Calculated properties

Calculations on orthorhombic BaMg3O4 in Cmmm with r2SCAN meta-GGA yield a mean electron effective mass of 0.32 electron masses.

Measurements on MnCoGe (P63/mmc) find a saturation moment per atom of 0.9 μB (Ni2In type). With HSE06 hybrid DFT, we obtain for hexagonal MnCoGe in P63/mmc a net magnetic moment of 1.57 μB per atom.

With optPBE-vdW, we obtain for rhombohedral Sc2In2C in R-3m a volume of 20.6 Å³ per atom.

Calculations on rhombohedral CoNbO3 in R-3 with r2SCAN meta-GGA (remark: not the ground state) yield a lowest optical phonon at the zone centre (negative if imaginary) of 128.2 cm⁻¹.

With HSE06 hybrid DFT, we obtain for FeIr2Rh in I-4m2 a formation energy of -0.20 eV per atom.

With r2SCAN meta-GGA, we obtain for tetragonal CuAu2BiSe4 in I-42m (remark: doubtful: the cell and its end members may not have kept one structure) an energy of mixing from Cu3BiSe4 and Au3BiSe4 in the I-42m structure of 1.097 meV/atom.

Calculations on tetragonal MnFe2ZnN in P4/mmm (-1% isotropic strain within the (110) plane) with r2SCAN meta-GGA yield a net magnetic moment of 1.62 μB per atom.

With GGA-PBEsol, we obtain for orthorhombic RuWCN in Pmn21 a volume of 10.1 Å³ per atom.